{"compound": "TiNi4P2", "space_group": "P42/mnm", "system": "(001) surface, 3.5 Å film", "method": "SOGGA", "work function [eV]": 4.76}
{"compound": "rock-salt PbSe", "space_group": "Fm-3m", "method": "vdW-DF3-opt1", "calculated widest gap near the Fermi level [eV]": 0.361, "calculated gap between filled and empty levels [eV]": 0.361, "lab value": "band gap 0.26 eV (rocksalt, direct)"}
{"compound": "BaCoTe₂O₈", "space_group": "C2/m", "system": "(100) facet, d_slab = 8.5 Å", "method": "HISS", "electron affinity [eV]": 4.47}
{"compound": "PtIn₅", "space_group": "Fmmm", "system": "Zn-on-In substitution (site 2 of 3), sublattice concentration 1/20", "method": "DFT (PBEsol)", "substitution energy [eV]": 0.22}
{"compound": "Hf₃CP", "space_group": "Cmcm", "system": "S-on-C substitution, sublattice concentration 1/6", "method": "HSE12s", "density of states within about 0.4 eV of the Fermi level [states/eV per atom]": 0.280}
{"compound": "Y3In4", "space_group": "R-3", "system": "Cd substituting for In (8-fold site), 1 in 16", "method": "HSE06 hybrid DFT", "substitution energy [eV]": 0.32}
{"compound": "Sc₂InN", "space_group": "Cmcm", "system": "(001) facet, d_slab = 6.7 Å", "method": "MS1", "remark": "doubtful: it includes the strain energy of another functional's geometry", "surface energy [J/m²]": 1.05}
{"compound": "V₂Au₃", "space_group": "P4/nmm", "method": "DFT (PBEsol)", "remark": "doubtful", "volume [Å³ per atom]": 15.6}
{"compound": "Ru2CoNi3", "space_group": "P3m1", "method": "DFT (PBEsol)", "magnetic moment [μB per atom]": 0.50}
{"compound": "RbCl₂", "space_group": "I4/mmm", "method": "r2SCAN+rVV10", "volume [Å³ per atom]": 33.2}
{"compound": "YMnCo₄", "space_group": "F4̄3m", "method": "rev-vdW-DF2", "density of states within about 0.4 eV of the Fermi level [states/eV per atom]": 1.117, "spin polarisation near the Fermi level [%]": -62.06, "largest spin moment on one atom [μB]": 3.623}
{"compound": "Fe₂CuAl₃", "system": "(110)-oriented film, roughly 8 Å in thickness, outermost Cu sites occupied by Mn", "method": "DFT (PBEsol)", "magnetic moment [μB per atom]": 0.67}
{"compound": "LaMo2Si2C", "space_group": "P4/mmm", "method": "PBEsol+DMFT", "largest lasting moment of a d shell in the paramagnet [μB]": 0.134, "largest instantaneous moment of a d shell [μB]": 1.729}
{"compound": "MgAg₃Zn₃", "system": "(0001)-oriented film, roughly 9 angstroms thick, using the ordered phase's crystallographic axes, outermost silver atoms replaced by copper", "method": "DFT (PBEsol)", "mean distance to the nearest neighbour [Å]": 2.609, "height between the outermost atoms [Å]": 7.018, "distance from a replaced site to the nearest atom of the rest of the film [Å]": 2.540}
{"compound": "PtBr₂I₂", "space_group": "P1̄", "system": "neutral vacancy on the I sublattice (site 1 of 2), 30-atom cell, chemical potentials of the pure elements", "method": "DFT-LDA", "remark": "doubtful: it includes the strain energy of another functional's geometry", "formation energy [eV]": 2.45}
{"compound": "Fe₃CoPt₄", "space_group": "P4/mmm", "system": "(110) facet, d_slab = 3.8 Å", "method": "HISS", "remark": "doubtful: the cells may be in different spin or electronic states, so their differences needn't come from the stated change", "magnetic moment [μB per atom]": 1.77}
{"compound": "Ag₃AuS₂", "space_group": "Ibam", "system": "(010) facet, d_slab = 12.7 Å", "method": "HSE06 hybrid DFT", "electron affinity [eV]": 3.22}
{"compound": "Pb₂CdSe₂Te", "space_group": "Immm", "system": "(010) facet, d_slab = 12.1 Å", "method": "r2SCAN meta-GGA", "surface energy [J/m²]": 0.16}
{"compound": "CaMg₂Co₉", "space_group": "R3̄m", "system": "neutral Mg-on-Co antisite (site 2 of 3), 36-atom cell, chemical potentials of the pure elements", "method": "PET-OMat-S (machine-learned potential)", "formation energy [eV]": 0.30}
{"compound": "AgNiTe₂", "space_group": "R3̄m", "method": "PBEsol+DMFT", "largest lasting moment of a d shell in the paramagnet [μB]": 0.157, "largest instantaneous moment of a d shell [μB]": 1.014}
{"compound": "Al", "space_group": "R3̄m", "system": "(101̄1) facet, d_slab = 12.2 Å", "method": "HISS", "density of states within about 0.2 eV of the Fermi level [states/eV per atom]": 0.369}
{"compound": "ScAl₂Si₂", "space_group": "P3̄m1", "method": "r2SCAN meta-GGA", "volume [Å³ per atom]": 18.4}
{"compound": "MgZr6Sn", "space_group": "P-6m2", "system": "Sc substituting for Zr (site 1 of 2), 1 in 18", "method": "N12", "remark": "doubtful: it includes the strain energy of another functional's geometry", "substitution energy [eV]": 0.13}
{"compound": "MnNiSe₂O₈", "space_group": "P3̄m1", "method": "PBEsol+DMFT", "remark": "not the ground state", "largest lasting moment of a d shell in the paramagnet [μB]": 4.884, "largest instantaneous moment of a d shell [μB]": 4.896}